Computed values

Pt2Ni in Immm, #71, non-spin-polarized by WC (remark: doubtful: it includes the strain energy of another functional's geometry) → energy with respect to the ferromagnetically initialized state 32.26 meV per Ni atom
CsRbCdNiF6 in F-43m, spins alternating (111) planes by HISS (remark: doubtful: it includes the strain energy of another functional's geometry) → energy with respect to the ferromagnetically initialized state -0.83 meV per Ni atom
MgPt2Ni in P4/mmm, #123, non-spin-polarized by LDA (remark: doubtful: it includes the strain energy of another functional's geometry) → energy with respect to the ferromagnetically initialized state -3.95 meV per Ni atom
Pt3Ni4 in Immm, #71, non-spin-polarized by MS-B86bl (remark: doubtful: it includes the strain energy of another functional's geometry) → energy with respect to the ferromagnetically initialized state 91.02 meV per Ni atom
Pt5Ni3 in Cmmm, no spin by BLYP (remark: doubtful: it includes the strain energy of another functional's geometry) → energy with respect to the ferromagnetically initialized state 53.17 meV per Ni atom
Pt3Ni2 in P-1, #2, non-spin-polarized by vdW-DF2 (remark: doubtful: it includes the strain energy of another functional's geometry) → energy with respect to the ferromagnetically initialized state 109.4 meV per Ni atom
MgNiSn2O6 in R3, #146, non-spin-polarized by MS2 (remark: doubtful: it includes the strain energy of another functional's geometry) → energy with respect to the ferromagnetically initialized state 1776 meV per Ni atom
Na3NiO2 in P42/mnm, #136, ferromagnetic (001) sheets with alternating magnetization by HSE06 (remark: doubtful: it includes the strain energy of another functional's geometry) → energy with respect to the ferromagnetically initialized state 0.18 meV per Ni atom
ScNiO3 in Pnma, #62, non-spin-polarized by r2SCAN → energy with respect to the ferromagnetically initialized state 262.1 meV per Ni atom
Pt5Ni in P4/mmm, spins alternating (110) planes by PBEsol (remark: doubtful: differences from other cells or methods may come from unequal k-meshes, smearings or other settings) → energy with respect to the ferromagnetically initialized state -26.68 meV per Ni atom
Pt2NiZn in Pmmm, #47, non-spin-polarized by LAK (remark: doubtful: it includes the strain energy of another functional's geometry) → energy with respect to the ferromagnetically initialized state 346.3 meV per Ni atom
PtNi8 in I4/mmm, #139, non-spin-polarized by vdW-DF-C09 (remark: doubtful: it includes the strain energy of another functional's geometry) → energy with respect to the ferromagnetically initialized state 43.27 meV per Ni atom
Pt4Ni3Sn in I4/mmm, #139, non-spin-polarized by HISS (remark: doubtful: it includes the strain energy of another functional's geometry) → energy with respect to the ferromagnetically initialized state 826.4 meV per Ni atom
NiGaF6 in R-3, #148, non-spin-polarized by r2SCAN (remark: doubtful: it includes the strain energy of another functional's geometry) → energy with respect to the ferromagnetically initialized state 556.9 meV per Ni atom
Au5Ni4 in C2/m, #12, non-spin-polarized by BEEF-vdW (remark: doubtful: it includes the strain energy of another functional's geometry) → energy with respect to the ferromagnetically initialized state 6.20 meV per Ni atom
HfTaNb2Ni4Si8 in I4mm, #107, ferromagnetic (101) sheets with alternating magnetization by HSEsol (remark: doubtful: it includes the strain energy of another functional's geometry) → energy with respect to the ferromagnetically initialized state 57.97 meV per Ni atom